Simulation summary

CuIrMg4La2 [#38], iridium-193 Mössbauer spectra
functional: r²SCAN
Ir isomer shift relative to Ir metal: 1.63 mm/s

MoCu2CsBr8 [#12]
functional: HSE
computed min. direct gap: 0.67 eV